Calculated properties

Calculations on Hg2SSe (P-4m2, #115) with PBE (remark: doubtful) yield a formation energy from the elements of -0.16 eV per atom.
Calculations on Ga2NP (P-6m2, #187) with PBE+D3(BJ) yield a formation energy from the elements of 0.43 eV per atom.